We ran r²SCAN+rVV10 on the reaction Si2H6(g) → Si2H5* + H* (dissociative adsorption) at the two atoms of one dimer (bare Si and bare Si) on 2×1-reconstructed Si(001), otherwise H-terminated (in-plane supercell area 2.36 nm²) (remark: not checked against measurements) and found that its E_ads before reaction (negative = bound) is -0.46 eV and its ΔE_rxn from the separated reactants to the product is -2.53 eV.
We ran ωB97M-V//r²SCAN+rVV10 with a CCSD(T) cluster correction on the reaction O-H* + SiHMe(OEt)2 → O-SiHMe(OEt)* + EtOH (first ligand exchange) on amorphous SiO2 with 4.1 OH per nm² (1.45 nm² cell) (remark: not checked against measurements; one patch of a glass that a learned potential made) and found that its E_ads before reaction (negative = bound) is -1.30 eV, its energy of reaction between isolated reactants and isolated products is -0.75 eV, its E(adsorbed products) − E(separated reactants), before desorption is -1.30 eV and its E_des of the gaseous product is 0.55 eV.